DFT results

hybrid DFT (HSE06) run on tetragonal Ba2ZrGeO6 (#123), P4/mmm-type order, 33% pairs of dissimilar atoms finished: average volume per atom = 13 A^3/atom